According to DFT-PBEsol, Ge has a calculated band gap of 0.0 eV.

At the PET-MAD-S 1.6+D3(BJ) (machine-learned potential) level, ordered Mg0.5Cd0.5Te (P-4m2, no. 115) shows a formation energy of -0.8 eV/atom.

When TiO2 (P42/mnm) is measured, the band gap is 3.0 eV (rutile). According to hybrid DFT (HSE06), rutile TiO2 (P42/mnm) has a calculated band gap of 3.3 eV.

According to DFT (r2SCAN), Ba2AsPBr2 (P1, no. 1) (m/n superlattice, m = 1, n = 1) (remark: doubtful: the gap is so narrow that the bands may be inverted) has a hole mass (harmonic mean over directions) of 1.065 m_e.

At the PBE+D3(BJ) level, ZnCdSeTe (P-4m2, no. 115) (m/n superlattice, m = 2, n = 2) shows a hole mass (harmonic mean over directions) of 0.156 m_e.

At the DFT-PBEsol level, Zr2TaNbC2N2 (Pm, no. 6) (m/n superlattice, m = 1, n = 1) shows a density of states within about 0.4 eV of the Fermi level of 0.311 states/eV per atom.

At the DFT (r2SCAN) level, H2Cd2O2BrCl (P3m1) (1 + 1 superlattice) (remark: doubtful: it includes the strain energy of another functional's geometry) shows a formation energy of -1.2 eV/atom.

According to HSE06@PBE, a sheet of InSe (two layers, parallel, Se over Se) has a calculated band gap of 1.8 eV.

At the r2SCAN+D3(BJ) level, a nanosheet of CdCl2 (two monolayers in the same orientation, chlorine above chlorine) shows a binding energy of the two layers of 0.111 J/m².

According to DFT (r2SCAN), TaV (Cmmm, no. 65) (m/n superlattice, m = 1, n = 1) has a volume of 16 Å³/atom.

According to MACE-MPA-0 (machine-learned potential), AgAuCu2Sn2 (P4/mmm, no. 123) (m/n superlattice, m = 2, n = 2) has a bulk modulus of 72 GPa.

At the MACE-MPA-0 (machine-learned potential) level, Hf3Zr3C2N2 (R3, no. 146) (m/n superlattice, m = 2, n = 2) shows a bulk modulus of 201 GPa.